crystal	symmetry	case	functional	V/N [A^3/atom]
Hg3ZnTe4	Pm, No. 6	-1.2% uniaxial strain along [100]	DFT (r2SCAN)	33
Ag2Cu	I4/mmm, No. 139	-	DFT (PBEsol)	15